1. amorphous As₂Se₃ network, reaction As-Se + HCl → As-Cl + H-Se of one molecule with one As-Se bond, at the saddle point for breaking one 2.42 Å bond between the attacked As (bonded to 3 Se) and the leaving Se (bonded to 2 As, bond angle 105°), selected for its low transition state: r2SCAN+rVV10 (remark: a learned potential made the glass; the attacked bond doesn't fully break) q_Bader(attacked As) 0.61 e, atoms-in-molecules (AIM) net charge of the leaving selenium -0.09 e, net atomic charge of the molecule's Cl from Bader analysis -0.62 e, Bader charge on the transferred H atom 0.10 e